We ran DFT-r2SCAN on BaCa2F7 (C2/m, #12) and found that its electrons per atom (filled shells, Ba 5p) is 5.9, its band centre from the valence band top (filled shells, Ba 5p) is -8.24 eV, its electrons per atom (filled shells, F 2p) is 5.7 and its band centre from the valence band top (filled shells, F 2p) is -1.32 eV.
We ran r2SCAN+U+rVV10 on (NH4)2Fe3(P2O7)2·2H2O (P21/c, #14) and found that its electron density of states mass is 6.2 m_e, its effective density of conduction states at 300 K is 3.9e+20 per cm³, its distance to the next conduction band of its spin is 0.11 eV, its hole mass is 41 m_e, its hole mass within layers is 28 m_e and its hole density of states mass is 16 m_e.